Simulation summary

Q: What does r2SCAN give for Ti2Ta2N5 (space group C2/m)?
A: The net spin moment is 0.0 μB per atom.

Q: What does r2SCAN give for LiVFeGe (space group F-43m)?
A: The net spin moment is 0.0 μB per atom.